DFT results

compound, case, method, remark, result
a-SiO2 surface at a coverage of 4.1 OH/nm², "band of the Si-O stretch of O bonded to Hf and Si (one mode per cell) at the reacting site before the step O-H* + O-Hf(OH)3* → (O)2Hf(OH)2* + H2O (earlier: HfCl4 binds at O-H and loses Cl as HCl, then H2O replaces the grafted group's Cl with OH, releasing HCl (three times)), cell area 1.5 nm²", rev-vdW-DF2, "one small patch, and a learned potential made the glass", mean bond length ⟨r⟩ of the stretching bonds 1.590 Å
β-Si3N4(0001) with 6.0 NH2 and 6.0 NH per nm², "band of the antisymmetric N-H stretch of NH2 bonded to Hf and Si (one mode per cell) at the reacting site after the step N-Hf(NH2)(NMe2)2* + NH3 → N-Hf(NH2)2(NMe2)* + HNMe2 (earlier: Hf(NMe2)4 binds at N-H and loses NMe2 as HNMe2, then NH3 replaces the grafted group's NMe2 with NH2, releasing HNMe2), 1.5 nm² cell", rev-vdW-DF2, the product may have lower forms, mean bond length ⟨r⟩ of the stretching bonds 1.025 Å
otherwise H-passivated Si(001)-(2×1) surface, "band of the symmetric Ge-H stretch of GeH3 bonded to Ge (one mode per cell) at the reacting site after the step Ge2H6(g) → Ge2H5* + H* (at the two atoms of one dimer (bare Si and bare Si)), cell area 2.4 nm²", DFT-PBEsol, the product may have lower forms, mean bond length ⟨r⟩ of the stretching bonds 1.537 Å
"Ir(111), with a quarter layer of O in fcc hollows (2×2)", "band of the antisymmetric Ru-C stretch of CH bonded to two C and Ru (mixed with the symmetric Ir-C stretch of CH bonded to two C and Ir; skeletal bend at CH bonded to two C and Ru; 2 modes per cell) at the reacting site after the step RuCp2 → Ru(C5H5)* + C5H5*, 1.0 nm² cell", DFT-PBEsol, the product may have lower forms, mean bond length ⟨r⟩ of the stretching bonds 2.178 Å
amorphous InGaZnO4 with no adsorbates, "band of the symmetric C-H stretch of CH3 bonded to Al (one mode per cell) at the reacting site after the step AlMe2* → AlMe* + Me* (earlier: AlMe3 monomer dissociates at its bond to Me), cell area 1.2 nm²", r2SCAN+rVV10, "one small patch, and a learned potential made the glass; the product may have lower forms", mean bond length ⟨r⟩ of the stretching bonds 1.096 Å; Cartesian interatomic force constant along the bond 29.7 eV/Å²
bare p(2x2) Ge(100) slab with buckled Ge–Ge dimers, "band of the C-H stretch of CH2 bonded to C and N (the lower in wavenumber of 2 such; one mode per cell) at the reacting site after the step Hf(NEtMe)4 → Hf(NEtMe)3* + NEtMe*, cell area 1.3 nm²", r2SCAN+rVV10, the product may have lower forms, mean bond length ⟨r⟩ of the stretching bonds 1.104 Å; Cartesian interatomic force constant along the bond 26.4 eV/Å²